Computed values

According to HSE06, Y_Hf–Y_Zr in HZO (HfZrO4) (space group Pc, #7) (polar orthorhombic phase, Hf and Zr in alternate (001) planes, charge -1, spin 1/2, about C1 symmetry, nucleus: Hf with 7 O at 2.06 to 2.22 Å, 2.12 Å from the atom with the most spin) (remark: this charge is never the stable one; the isotropic part lacks core polarization) has a Hf-177 isotropic HFCC of -18.6 MHz and a ¹⁷⁷Hf anisotropic hyperfine parameter b (A∥ = a + 2b) of -0.64 MHz.
At the r2SCAN level, Ta interstitial at the perfect 60° dislocation in silicon (Si) (space group Fd-3m, #227) (Burgers vector 1/2⟨110⟩, line along ⟨110⟩, glide plane (111), core structure: glide set, with a 5/7 ring and its core atoms paired along the line, one defect per 15.4 Å of line) (remark: this method missed its lab check) shows a binding energy to the dislocation (positive = attractive) at a Fermi level 0.21 eV above the VBM of 0.91 eV and a binding energy to the dislocation (positive = attractive) at a Fermi level 0.34 eV above the VBM of 0.84 eV.